[DFT-PBE] Sc2SeTe2, two-dimensional crystal: electron affinity χ = 4.9 eV
[HSE06@PBE] GaIn5Te6, two-dimensional crystal: electron affinity χ = 3.5 eV
[MS2] GeC, two-dimensional crystal: electron affinity χ = 2.6 eV
[DFT-PBEsol] HSnPSe3, sheet: electron affinity χ = 3.9 eV
[hybrid DFT (HSE06)] Sn3SSe5, sheet (remark: doubtful): electron affinity χ = 5.2 eV
[DFT-PBE] ordered ZrSe1.5S0.5, two-dimensional crystal: electron affinity χ = 5.2 eV
[DFT-PBE] ZrSnS4, sheet, on the lattice of ZrSnSe4: electron affinity χ = 6.3 eV
[r2SCAN+rVV10] BiSb3Se2Te4, two-dimensional crystal: electron affinity χ = 4.2 eV
[DFT-PBE] MoS2, two-dimensional crystal, +1.6% uniaxial strain in its plane, at right angles to a shortest lattice vector, other dimensions held: electron affinity χ = 4.4 eV
[DFT (r2SCAN)] BN, sheet: electron affinity χ = 0.8 eV
[rSCAN] ordered In0.5Ga0.5S, two-dimensional crystal (remark: doubtful): electron affinity χ = 4.0 eV
[DFT-PBEsol] HfSSe, two-dimensional crystal: electron affinity χ = 5.1 eV